First-principles data

Rb2Pt3Se4 [Fmmm] by r2SCAN meta-GGA -> electron effective mass 0.68 m_e
CsRbKCu3AsP [R3m], superlattice, 1/1 stacking by DFT-LDA (remark: doubtful) -> electron effective mass 0.31 m_e